DFT results

ScGaF6 [R-3] was studied in SCAN (remark: doubtful: it includes the strain energy of another functional's geometry), where its GaF3–ScF3 mixing energy (R-3c endmembers as reference) equals -5.264 meV/atom.